Calculated properties

rutile GeO2, phosphorus at the germanium position, defect charge +1, conc. 1E20 cm-3, w/o free-carrier scattering, directional avg. | r2SCAN + T-matrix and Boltzmann transport (remark: this method missed its lab check on dopants that give free carriers; the defect's scattering is probably a little low) | lattice thermal conductivity κ_L at 300 K including only the force-constant perturbation of the defect 47.7 W/(m K)
zinc-blende SiC, palladium at the carbon position, defect charge +2, concentration 1e20 cm⁻³, carrier-phonon scattering not included | HSE06 (partly with r2SCAN force constants) + T-matrix and Boltzmann transport (remark: the same calculation in r2SCAN missed its lab check on dopants that give free carriers; may not be converged in the phonon mesh; from a small supercell, whose images affect the defect strongly) | lattice thermal conductivity κ_L at 300 K in the mass-only approximation for defect scattering 207 W/(m K)
GaInZnO4 (space group R3m, No. 160), beryllium at the gallium position, orientationally averaged, ordered configuration, 1×10²⁰ cm⁻³ defects in the -1 charge state, without scattering by free carriers | HSE06 (partly with r2SCAN force constants) + T-matrix and Boltzmann transport (remark: the same calculation in r2SCAN missed its lab check on dopants that give free carriers; the defect's scattering is probably a little low; the real, disordered material conducts heat much less well) | 300 K lattice thermal conductivity with phonon MFPs boundary-limited to 20 nm 5.08 W/(m K) | 300 K lattice thermal conductivity with phonon MFPs boundary-limited to 100 nm 8.85 W/(m K) | 300 K lattice thermal conductivity with phonon MFPs boundary-limited to 1000 nm 15.1 W/(m K)
wurtzite AlN (space group P6_3mc, No. 186), interstitial iron, orientation-averaged, defect charge +1, spin moment 3 μ_B, neglecting scattering by free electrons and holes | r2SCAN + T-matrix and Boltzmann transport (remark: this method missed its lab check on dopants that give free carriers; the defect's scattering is probably a little low; leaves out scattering by the defect's spin or reorientation) | lattice contribution to the thermal conductivity at 300 K with 1 × 10¹⁷ defects per cm³ 344 W/(m K) | lattice component of the thermal conductivity at 300 K with 1 × 10¹⁸ defects per cm³ 336 W/(m K) | lattice thermal conductivity (LTC) with 1 × 10^19 defects/cm^3 at T = 300 K 282 W/(m K) | k_ph (300 K, defect conc. 1e20 cm⁻³) 147 W/(m K) | 300 K lattice thermal conductivity at a defect density of 1E21 cm-3 49.9 W/(m K)
diamond cubic Si (space group Fd-3m, No. 227), sulfur substitutional, q = +1, 1 unpaired spin, defect density 1e20 cm⁻³, without phonon-carrier scattering | PBEsol (partly with r2SCAN force constants) + T-matrix and Boltzmann transport (remark: the same calculation in r2SCAN missed its lab check on dopants that give free carriers; leaves out scattering by the defect's spin or reorientation; from a small supercell, whose images affect the defect strongly) | 300 K lattice thermal conductivity with phonon MFPs boundary-limited to 20 nm 12.0 W/(m K) | 300 K lattice thermal conductivity with phonon MFPs boundary-limited to 100 nm 22.0 W/(m K) | 300 K lattice thermal conductivity with phonon MFPs boundary-limited to 1000 nm 35.4 W/(m K)
sapphire (Al2O3), manganese at the aluminum position, charge state -1, 5 unpaired electrons, free-carrier scattering neglected, defect concentration 1 × 10²⁰ cm⁻³, directionally averaged | PBEsol (partly with r2SCAN force constants) + T-matrix and Boltzmann transport (remark: the same calculation in r2SCAN missed its lab check on dopants that give free carriers; the defect's scattering is probably a little low; leaves out scattering by the defect's spin or reorientation) | 300 K lattice thermal conductivity with phonon MFPs boundary-limited to 20 nm 10.9 W/(m K) | 300 K lattice thermal conductivity with phonon MFPs boundary-limited to 100 nm 17.2 W/(m K) | 300 K lattice thermal conductivity with phonon MFPs boundary-limited to 1000 nm 24.9 W/(m K)
bixbyite In2O3 (space group Ia-3), P on O's site, charge +1, P relaxed off the site, no free-carrier scattering, 1e20 defects/cm³ | HSE06 (partly with r2SCAN force constants) + T-matrix and Boltzmann transport (remark: the same calculation in r2SCAN missed its lab check on dopants that give free carriers; the defect's scattering is probably a little low) | 300 K lattice thermal conductivity with phonon MFPs boundary-limited to 20 nm 3.24 W/(m K) | 300 K lattice thermal conductivity with phonon MFPs boundary-limited to 100 nm 4.98 W/(m K) | 300 K lattice thermal conductivity with phonon MFPs boundary-limited to 1000 nm 8.06 W/(m K)
alpha-GaN, ruthenium at the gallium position, charge state +1, free-carrier scattering neglected, directionally averaged | PBEsol (partly with r2SCAN force constants) + T-matrix and Boltzmann transport (remark: the same calculation in r2SCAN missed its lab check on dopants that give free carriers; the defect's scattering is probably a little low; from a small supercell, whose images affect the defect strongly) | lattice contribution to the thermal conductivity at 300 K with 1 × 10¹⁷ defects per cm³ 224 W/(m K) | lattice component of the thermal conductivity at 300 K with 1 × 10¹⁸ defects per cm³ 222 W/(m K) | lattice thermal conductivity (LTC) with 1 × 10^19 defects/cm^3 at T = 300 K 202 W/(m K) | k_ph (300 K, defect conc. 1e20 cm⁻³) 132 W/(m K) | 300 K lattice thermal conductivity at a defect density of 1E21 cm-3 58.4 W/(m K)